First-principles data

optB88-vdW//rev-vdW-DF2 gives NH₂NH on Rh(111) with 3.0 preadsorbed PF₃ per nm² (1.01 nm² cell) (remark: the same calculation in rev-vdW-DF2 missed its lab check on clean surfaces) a ΔE_form (ref. NH₃(g) and H₂(g)) of 0.31 eV and a change in adsorption energy relative to the clean surface (positive = weaker binding) of -0.16 eV.